{"formula": "B8 magnesium telluride", "xc": "PET-OMat-S+D3(BJ) (machine-learned potential)", "total-energy difference E − E_P-3m1 [meV per atom]": -88.97}
{"formula": "Sc2CI2", "sg": "R-3m", "case": "C2/m starting geometry", "xc": "LDA (VWN)", "remark": "doubtful: it includes the strain energy of another functional's geometry", "total-energy difference E − E_P-3m1 [meV per atom]": 0.60}
{"formula": "TiCuB", "sg": "R3m", "xc": "AM05", "remark": "doubtful: it includes the strain energy of another functional's geometry", "total-energy difference E − E_P-3m1 [meV per atom]": 6.63}
{"formula": "NiO2 (nickel dioxide)", "sg": "I41/amd", "xc": "rVV10+SOC", "remark": "doubtful: it includes the strain energy of another functional's geometry", "total-energy difference E − E_P-3m1 [meV per atom]": 180.7}
{"formula": "MoCoGaC", "sg": "P-6m2", "xc": "r2SCAN+rVV10", "total-energy difference E − E_P-3m1 [meV per atom]": 17.95}
{"formula": "Sr3As2 (strontium arsenide)", "sg": "Fdd2", "xc": "HSE", "remark": "doubtful: it includes the strain energy of another functional's geometry", "total-energy difference E − E_P-3m1 [meV per atom]": 67.26}
{"formula": "Au3In2", "sg": "R-3m", "xc": "rSCAN", "remark": "doubtful: it includes the strain energy of another functional's geometry", "total-energy difference E − E_P-3m1 [meV per atom]": 67.57}
{"formula": "ZnAs2 (zinc diarsenide)", "sg": "Pa-3", "xc": "PET-OMat-S (machine-learned potential)", "total-energy difference E − E_P-3m1 [meV per atom]": 32.51}
{"formula": "Ge3Sn4", "sg": "C2/m", "xc": "AM05", "remark": "doubtful: it includes the strain energy of another functional's geometry", "total-energy difference E − E_P-3m1 [meV per atom]": 11.24}